First-principles data

The Pt_Sb defect (3-fold site) in Sb2AsS2 (C2/m) (1 out of 12) was studied in r2SCAN+D3(BJ)-ATM+SOC (remark: doubtful: it includes the strain energy of another functional's geometry), where its substitution energy equals 1.0 eV. Within rev-vdW-DF2, Al5P4Sb (I-4) is found to have a hole eff. mass (directional harmonic avg.) of 0.334 m_e. the TiVMoCo(110) surface (P4mm) (slab thickness = 10.6 Å) was studied in OFR2 (remark: doubtful: it includes the strain energy of another functional's geometry), where its E_surf equals 2.4 J m⁻². Within r2SCAN+D3(BJ), a two-dimensional (2D) nanosheet of ZrSnTe4 (P2/m) (1L nanosheet) is found to have an average distance from each atom to its closest neighbor of 2.915 Å, a z_max − z_min of the atomic positions of 3.552 Å, a lattice constant a of 3.971 Å and a lattice parameter b of 7.217 Å. Within LDA, Y2PtNiC (P4/mmm) is found to have a N(E) within ~0.4 eV of EF of 0.504 states/eV per atom. Within LDA, HfZr2PtTe8 (P3m1) is found to have a N(E) within ~0.4 eV of EF of 0.326 states/eV per atom. the TiNbMo4(010) surface (Cmmm) (slab thickness = 14.3 Å) was studied in HSE06, where its computed bandgap equals 0.0 eV. MoWRu4Ni4 (Amm2) was studied in rev-vdW-DF2, where its computed bandgap equals 0.0 eV. Within r2SCAN, Sr2MnZnO2S2 (Cm) is found to have a maximum local spin moment of 3.906 μB. The neutral N_i defect in La2PdAgGe2 (P-6m2) (supercell size: 24 atoms, reference: pure elements) was studied in SCAN+rVV10 (remark: doubtful: it includes the strain energy of another functional's geometry), where its energy of formation equals -1.0 eV. Within rev-vdW-DF2, CdSnSeTe (R3m) is found to have a lattice constant a of 4.377 Å and a c-axis lattice parameter of 24.28 Å. A (110) film of BaCa2Mg (about 12 Å thick (on the ordered crystal's own axes), with La for the outermost Ca) was studied in MS0, where its computed bandgap equals 0.0 eV. A (10-11)-oriented slab of Ti4Mo3 (slab thickness ca. 11 Å, Miller indices {433} in the underlying cubic lattice, Ta substitution at the outermost Ti positions) was studied in PBEsol, where its vacuum work function equals 3.6 eV. The neutral Vac_O defect (site 1 of 2) in ScAuOSe (P21) (supercell size: 32 atoms, reference: pure elements) was studied in HSE06 (remark: doubtful: it includes the strain energy of another functional's geometry), where its energy of formation equals 6.0 eV. V6Fe7 (R-3m) was studied in r2SCAN+rVV10 (remark: doubtful), where its N(E) within ~0.4 eV of EF equals 0.928 states/eV per atom, its DOS spin polarization near EF equals 10.82 % and its maximum local spin moment equals 2.524 μB. Within PET-OMAD-S (machine-learned potential), the Ca4BiTe2Br(100) surface (I4/mmm) (slab thickness = 12.5 Å) is found to have an E_surf of 0.3 J m⁻². Within mBEEF, Y3Zn9Al2 (C2/m) is found to have a N(E) within ~0.4 eV of EF of 0.430 states/eV per atom. Within PBEsol, In substituting for Pb in PbClBr (Pnma) (1 in 8) is found to have a substitution energy of 1.3 eV. Within HSE06+D3, a two-dimensional (2D) nanosheet of TeP2O6F2 (P-3) (1L nanosheet) is found to have a cleaving energy of 0.2 J m⁻². Within r2SCAN+SOC, the Bi_Zn defect (site 3 of 3) in tetragonal Zn3P2 (1 out of 24) is found to have a substitution energy of 2.4 eV. Within BEEF-vdW, the neutral Vac_Ni defect (site 3 of 3) in Ca4Ni3Bi8 (P-4m2) (supercell size: 30 atoms, reference: pure elements) (remark: doubtful: it includes the strain energy of another functional's geometry) is found to have an energy of formation of 0.3 eV. The neutral Vac_Al defect (site 2 of 3) in Ni2AgAl3 (P3m1) (supercell size: 24 atoms, reference: pure elements) was studied in SevenNet-l3i5 (machine-learned potential), where its energy of formation equals 1.6 eV. Within LDA, a two-dimensional (2D) nanosheet of Hf2TiSe2Te4 (C2/m) (1L nanosheet) is found to have a N(E) within ~0.2 eV of EF of 0.287 states/eV per atom. Au substituting for Ni (10-fold site) in CoNi3GeSi3 (Pmm2) (1 in 12) was studied in r2SCAN, where its substitution energy equals 1.7 eV.